Computed values

triclinic ScInSiGeO7 (space group P1, No. 1) by HSE06 (remark: doubtful: it includes the strain energy of another functional's geometry) => formation energy referenced to the C2 phases of ScInSi2O7 and ScInGe2O7 4.450 meV/atom